DFT results

compound; symmetry; system; method; near-Fermi-level density of states (DOS, window half-width ≈ 0.4 eV) [states/eV per atom]
rhombohedral Si2CGe; R3m; neutral interstitial O atom, cell size N_atoms = 28; r²SCAN; 0.091
W5Mo2C7; Cm; -; PBE; 0.178
rhombohedral Al2PBi; R-3m; substitutional Hf on the Al site, biaxial ε_∥ = -1.2% on (0001), 12.5% Hf; LDA (VWN); 0.468
orthorhombic CoNi3Si8; Cmmm; substitutional Cu on the Ni site (site 1 of 2), substituted fraction x = 1/6; PBEsol; 0.259
rhombohedral tetraindium tritelluride; R-3m; neutral In vacancy (next to 6 Te), cell size N_atoms = 28; r²SCAN; 0.394
monoclinic Ta3MoS8; Cm; -; PBE; 0.500
Si2GeSn; R3m; -; PBE; 0.093
ZrTi2SnTe8; P2/m; -; PBE+D3(BJ); 0.515